Computed values

[r2SCAN+rVV10] MoTaN2 (space group P4/mmm): mean Fermi velocity = 6.107 10⁵ m/s
[LAK] HfMo (space group P6̄m2, #187), keeping the HfV lattice: density of states within about 0.2 eV of the Fermi level = 1.120 states/eV per atom, mean Fermi velocity = 3.857 10⁵ m/s
[PBEsol] AlW₃Mo₄ (space group P2, #3), +2.4% shear, axes [010] and [100]: density of states within about 0.2 eV of the Fermi level = 0.556 states/eV per atom, energy relative to the unstrained cell = 2.932 meV/atom, shear stress = 2.584 GPa
[GW (G₀W₀@PBE)] zirconium orthosilicate (ZrSiO₄) (space group F4̄3m, #216): calculated band gap = 6.84 eV [experiment: ZrSiO4 (amorphous): band gap 6.0 eV]
[PBE] PdCoSi₂ (space group P2₁/m, #11), uniaxially strained by +1.5% along [100]: lattice constant a = 5.492 Å, lattice constant b = 3.247 Å, lattice constant c = 6.007 Å, density = 6.868 g/cm³, mean distance to the nearest neighbour = 2.330 Å, shortest distance from Si to its first shell of neighbours = 2.274 Å
[r²SCAN] Li2BiNbO6 (space group R-3), -1% biaxial strain in the (0001) plane: hole mass (harmonic mean over directions) = 2.064 m_e
[PBEsol] Hg₄S₂TeSe (space group P4̄m2, #115), keeping the Cd₄S₂TeSe lattice: mean distance to the nearest neighbour = 2.590 Å, mean distance from the Hg site to its 4 nearest neighbours = 2.627 Å
[PBE] Sc8InGaAl2N12 (space group P-1), -3% biaxial strain in the (001) plane: volume = 10.5 Å³ per atom